HSE06 predicts that orthorhombic NbO(PO4) (space group Pnma) has a calculated VBM–CBM gap of 4.12 eV. HSE06 gives magnesium cadmium telluride (MgCd₃Te₄) (space group Pmn2₁) a calculated VBM–CBM gap of 1.98 eV. HSE06 predicts that TeSe₂ (space group P3̄m1) has a calculated VBM–CBM gap of 0.33 eV. r²SCAN+U+rVV10 gives CuCrO4 (space group Pnma) a calculated VBM–CBM gap of 1.73 eV. HSE06 gives Al₄CON₂ (space group I4̄2m) a calculated VBM–CBM gap of 3.02 eV. HSE06 gives LiCu2MgAlTe4 (space group Pnma) a calculated VBM–CBM gap of 1.93 eV. DD-r²SCANH with spin-orbit coupling predicts that yttrium copper scandium sulfide (YCu₂ScS₄) (space group P2/m) has a calculated VBM–CBM gap of 2.14 eV. HSE06 predicts that Al₂PI₂Br (space group I4̄2d) has a calculated VBM–CBM gap of 3.20 eV. HSE06 gives Sc2Ti2O5Se2 (space group I4/mmm) a calculated VBM–CBM gap of 1.29 eV. r²SCANh gives calcium gold titanium oxide (Ca₁₆AuTi₁₅O₄₈) (space group P1) a calculated VBM–CBM gap of 1.62 eV. HSE06 gives strontium indium sulfide (SrIn₂S₄) (space group Cccm) a calculated VBM–CBM gap of 3.25 eV. r²SCANh gives BeSe (space group P2/m) a calculated VBM–CBM gap of 1.92 eV. In the lab, BeSe (F-43m) shows a band gap of 4.2 eV. r2SCAN predicts that Hf₂ZrCN₂ (space group P6₃/mmc) has a calculated VBM–CBM gap of 0.00 eV. HSE06 predicts that Li7BiSe2 (space group C2/m) has a calculated VBM–CBM gap of 1.50 eV. HSE06 gives HfTa2C3 (space group Immm) a calculated VBM–CBM gap of 0.00 eV. HSE06 predicts that AlTi3O6 (space group R-3) has a calculated VBM–CBM gap of 2.20 eV. r2SCAN predicts that NaSr6O6(O2) (space group P21/c) has a calculated VBM–CBM gap of 0.44 eV. HSE06 gives Zn₂(NH₂)F₃ (space group Pmn2₁) a calculated VBM–CBM gap of 5.17 eV. HSEsol predicts that AgIn3As2Se2 (space group P-4m2) has a calculated VBM–CBM gap of 0.44 eV. r²SCAN+rVV10 predicts that RhIrSnTe (space group Pmn21) has a calculated VBM–CBM gap of 0.00 eV. r2SCAN predicts that Ta₈Mo₄AsS₂₃ (space group Cm) has a calculated VBM–CBM gap of 0.00 eV. r2SCAN predicts that RbMg₆(BF₄)F₁₂ (space group P2₁/m) has a calculated VBM–CBM gap of 7.73 eV. DD-r²SCANH with spin-orbit coupling predicts that mercury cadmium beryllium selenide (HgCdBe₃Se₅) (space group Cc) has a calculated VBM–CBM gap of 2.88 eV. HSE06 gives cesium copper thorium sulfide (Cs₂Cu₂ThS₄) (space group Pnnm) a calculated VBM–CBM gap of 2.88 eV. HSE06 gives SrCa2GeI2 (space group C2/m) a calculated VBM–CBM gap of 0.28 eV. HSE06 gives Sc₁₇RuMo₂SbO₃₆ (space group P1) a calculated VBM–CBM gap of 2.44 eV. r2SCAN predicts that NdAgOS (space group P4/nmm) (remark: 4f levels left out) has a calculated VBM–CBM gap of 1.65 eV. r²SCAN+U predicts that Magnéli phase V₆O₁₁ has a calculated VBM–CBM gap of 0.39 eV. r²SCAN+rVV10 predicts that Cu₂SiTe₃ (space group Cc) has a calculated VBM–CBM gap of 0.40 eV. HSE06 predicts that Ba₂₀OTe₁₉ (space group Cc) has a calculated VBM–CBM gap of 2.34 eV. HSE06 predicts that DyIn3O6 (space group Pcca) (remark: 4f levels left out) has a calculated VBM–CBM gap of 3.06 eV. PBEsol gives sodium gallium silicide (NaGaSi) (space group P6₃/mmc) a calculated VBM–CBM gap of 0.28 eV.